Calculated properties

| Crystal | Symmetry | Functional | Result |
|---|---|---|---|
| TiPdSi | P-62m | MACE-MPA-0 (machine-learned potential) | lowest optical phonon at the zone centre (negative if imaginary) 104.3 cm⁻¹ |
| Sm2ZnSi | P4/mmm | GGA-PBEsol | mean Fermi velocity 0.625 10⁵ m/s; spin polarisation near the Fermi level 88.33 %; largest spin moment on one atom 5.445 μB |
| ZrCoGa5 | P4/mmm, No. 123 | mBEEF | volume 15.8 Å³/atom |
| Fe4IrPdSi2 | P-4m2 | r²SCAN | density of states within about 0.2 eV of the Fermi level 0.334 states/eV per atom; spin polarisation near the Fermi level 15.74 %; largest spin moment on one atom 3.038 μB; orbital moment of the most magnetic element 0.044 μB |